[GGA-PBEsol] LaBiS in P4/nmm, -2.4% biaxial strain in the (001) plane, other dimensions held: E(ε) − E(0) = 21.99 meV/atom, mean biaxial stress (tension positive) = -5.620 GPa
[PET-OMat-S (machine-learned potential)] Zn4SSe3 in Amm2: mean atomic volume = 22.7 Å³ per atom
[LDA] Y2SnTe4 in Cm, No. 8, at 1 GPa: calculated E_gap = 0.58 eV
[BEEF-vdW] barium cuprate (BaCuO2) in Cmmm, No. 65, +1.6% uniaxial strain along [010], other dimensions held: E(ε) − E(0) = 2.466 meV/atom, uniaxial stress (+ tensile, − compressive) = 3.262 GPa
[PET-OMat-S (machine-learned potential)] La4PdPt3Si4 in P1, P1 order: transverse elastic wave velocity in the polycrystal = 1.764 km s⁻¹, Debye characteristic temperature from elastic data = 210.2 K
[PET-OMAD-S (machine-learned potential)] MgCdCu3Al in P63mc: bulk modulus B_0 = 98 GPa
[GGA-PBEsol] Cs2Rh2NiS4 in Cmme, No. 67, -1.6% biaxial strain in the (001) plane: mean atomic volume = 23.7 Å³ per atom
[HSE] MgMn2Zn3S2Se4 in Cm, on the lattice of MgZn3Cd2S2Se4: total magnetic moment per atom = 0.83 μB per atom
[LAK] Ba4AsTe2I in I4/mmm, No. 139: hole conductivity effective mass (directional harmonic mean) = 0.612 m_0
[r²SCAN] Ca4La4Sb3As in Amm2, No. 38: formation enthalpy = -1.05 eV per atom
[rev-vdW-DF2] Al3B5N5As3 in P3m1, No. 156, on the lattice of Al3B5N5P3: DOS near E_F (about ±0.4 eV) = 0.316 states/eV per atom
[optPBE-vdW] manganese monoboride (MnB) in I4_1/amd, No. 141: DOS near E_F (about ±0.2 eV) = 0.690 states/eV per atom, spin polarisation of the electronic states near the Fermi level = 21.17 %, maximum spin magnetic moment on a single atom = 1.758 Bohr magnetons